alpha-quartz SiO2 (P3221), Mg on Si's site next to a vacancy of O, charge -1, spin 1/2, about C1 symmetry, nucleus: O with 1 Si at 1.55 Å and 1 Mg at 1.82 Å, 4.28 Å from the atom with the most spin by hybrid DFT (HSE06) → ¹⁷O HFC principal value A_ii (lowest in magnitude) -1.39 MHz, ¹⁷O principal hyperfine coupling constant (middle by magnitude) -1.44 MHz, principal component of A(¹⁷O) with the largest absolute value -5.34 MHz, core-polarization contribution to the ¹⁷O isotropic hyperfine coupling constant 0.93 MHz
free pair of neutral oxygen and silver atoms, lowest electronic state found, head-on collision, by centre-of-mass energy by scalar-relativistic MP2 (remark: not checked against measurements) → r_min at 1000 eV 0.4554 Å, r_min at 3000 eV 0.2952 Å